Within r2SCAN meta-GGA, an O–Ge defect pair (O_{i}–Ge_{Zr}) in monoclinic ZrO2 is found to have a (2+/+) defect level above the top of the valence band of 0.11 eV, a (+/0) defect level above the top of the valence band of 0.50 eV, a (0/2−) defect level above the top of the valence band of 1.68 eV and a (2−/4−) defect level above the top of the valence band of 3.30 eV.